aqueous [Cr(H2O)6]²⁺, octahedral, quintet | B3LYP-D4/C-PCM with no outer waters | shortest chromium–water bond length: 2.092 Å | longest Cr–OH2 bond length: 2.415 Å